DFT results

r2SCAN meta-GGA run on Ir2Ga (C2/m) finished: free-carrier plasma energy without interband screening = 4.93 eV, lowest of the three principal unscreened plasma energies = 3.80 eV, −Re(ε)/Im(ε) at a wavelength of 633 nm = 0.04, opaque-surface solar absorptance α_sol = 38 %, visible light transmittance of a 10 nm film = 17 %, hyperbolic window width = 0.00 eV
r2SCAN meta-GGA run on CaAu11Ga (C2/m) finished: DOS at E_F = 0.26 per eV per atom
r2SCAN meta-GGA run on Ba2Ir2Ga5 (P4/mmm) finished: absorptive part of the interband relative permittivity at 0.5 eV = 8.1, absorptive part of the interband relative permittivity at 0.75 eV = 3.5, absorptive part of the interband relative permittivity at 1 eV = 4.5, absorptive part of the interband relative permittivity at 1.25 eV = 8.1, absorptive part of the interband relative permittivity at 1.5 eV = 9.4, absorptive part of the interband relative permittivity at 2 eV = 11
r2SCAN+rVV10 run on La6Sb5Se (C2/m) finished: (ρλ)_max (worst transport axis) = 47.3 ×10⁻¹⁶ Ω m²
r2SCAN+rVV10 run on Na2Sc2ZrSe6 (C2/m) finished: size of the Sc NMR quadrupolar coupling C_Q = 2.12 MHz, highest nuclear quadrupole resonance frequency of scandium = 0.426 MHz, principal EFG component V_zz at the Zr site = -1.06 ×10²¹ V/m², EFG asymmetry (Zr) = 0.55, size of the Zr NMR quadrupolar coupling C_Q = 4.50 MHz, highest nuclear quadrupole resonance frequency of zirconium = 1.28 MHz
r2SCAN+rVV10 run on Fr2TeBr4Cl2 (I4/mmm) finished: centroid of the occupied Cl 3p PDOS (E_VBM = 0) = -2.20 eV
r2SCAN meta-GGA run on Y3P2Se (P-3m1) finished: absorptive part of the interband relative permittivity at 0.5 eV = 3.3, absorptive part of the interband relative permittivity at 0.75 eV = 26, absorptive part of the interband relative permittivity at 1 eV = 7.0, absorptive part of the interband relative permittivity at 1.25 eV = 2.8, absorptive part of the interband relative permittivity at 1.5 eV = 1.6, absorptive part of the interband relative permittivity at 2 eV = 1.3
r2SCAN shifted to the HSE06 gap + SOC run on WMo2Se6 (P-6m2) finished: refractive index for 589 nm light polarised normal to the c axis = 4.65, refractive index for 589 nm light polarised parallel to the c-axis = 3.24
r2SCAN+rVV10 run on Cs4SrH6 (R-3c) finished: in-plane electron effective mass m*_ab = 2.8 m₀, electron effective mass along c = 0.65 m₀
r2SCAN meta-GGA run on CaLaCu2Si2 (P-3m1) finished: average net Bader charge per Ca atom = 1.42 e, average net Bader charge per La atom = 1.55 e, average net Bader charge per Cu atom = -0.56 e, average net Bader charge per Si atom = -0.93 e
r2SCAN meta-GGA run on Y4SiCSb (Cmcm) finished: principal EFG component V_zz at the Si site = -2.20 ×10²¹ V/m², EFG asymmetry (Si) = 0.04, principal EFG component V_zz at the C site = 0.98 ×10²¹ V/m², EFG asymmetry (C) = 0.02, principal EFG component V_zz at the Sb site = -10.0 ×10²¹ V/m², EFG asymmetry (Sb) = 0.13
HSE06 hybrid DFT run on Mg4ZnO4(OH)2 (P-3m1) finished: calculated band-gap energy = 5.21 eV
r2SCAN meta-GGA run on Ca2Ni3Ga5 (Ibam) finished: Ca-3d N(E_F) per eV per Ca atom = 0.33, Ni-3d N(E_F) per eV per Ni atom = 0.47, Ga-4s N(E_F) per eV per Ga atom = 0.043, Ga-4p N(E_F) per eV per Ga atom = 0.35
r2SCAN meta-GGA run on GdMgPd (P-62m) finished: wavelength of the reflectance dip = 410 nm, reflectivity at the dip = 42 %
r2SCAN meta-GGA run on La2Ni2Rh (Immm) finished: principal EFG component V_zz at the La site = 8.13 ×10²¹ V/m², EFG asymmetry (La) = 0.32, size of the La NMR quadrupolar coupling C_Q = 40.5 MHz, highest nuclear quadrupole resonance frequency of lanthanum = 8.59 MHz, principal EFG component V_zz at the Ni site = 6.28 ×10²¹ V/m², EFG asymmetry (Ni) = 0.01
r2SCAN meta-GGA run on Sc8Ru2Pd (Imm2) finished: principal EFG component V_zz at the Ru site = 10.6 ×10²¹ V/m², EFG asymmetry (Ru) = 0.23, size of the Ru NMR quadrupolar coupling C_Q = 118 MHz, highest nuclear quadrupole resonance frequency of ruthenium = 35.0 MHz, principal EFG component V_zz at the Pd site = -6.42 ×10²¹ V/m², EFG asymmetry (Pd) = 0.63
r2SCAN+rVV10 run on K2HoYSe4 (P2/m) finished: atomic volume = 28.3 Å³ per atom
r2SCAN meta-GGA run on PrNiGa (Pnma) finished: mean imaginary part of the interband dielectric function from 800 to 2500 nm = 33
r2SCAN meta-GGA run on LaMg3Pt (P21/m) finished: average net Bader charge per La atom = 1.30 e, average net Bader charge per Mg atom = 0.64 e, average net Bader charge per Pt atom = -3.24 e
r2SCAN meta-GGA run on YSc3Ru2 (P4/mmm) finished: Y-4d N(E_F) per eV per Y atom = 1.55, Sc-3d N(E_F) per eV per Sc atom = 0.49, Ru-4d N(E_F) per eV per Ru atom = 0.26
r2SCAN meta-GGA run on Mg3TaRh4 (Pmmm) finished: Ta-5d N(E_F) per eV per Ta atom = 0.49, Rh-4d N(E_F) per eV per Rh atom = 0.31
r2SCAN meta-GGA run on ScPtAlSi (Cmc21) finished: absorption cross section per particle volume (C_abs/V) for a small sphere immersed in water, 400 to 700 nm = 13 μm²/μm³, absorption cross section per particle volume (C_abs/V) for a small sphere immersed in water, 700 to 1350 nm = 4.2 μm²/μm³
r2SCAN meta-GGA run on Ba3BiRu2O9 (C2/c) finished: Curie–Weiss temperature = 441 K
r2SCAN meta-GGA run on Ba8PtAu2Zn (P2/m) finished: magnetization = 0.006 T, Fermi-level spin polarization = 4 %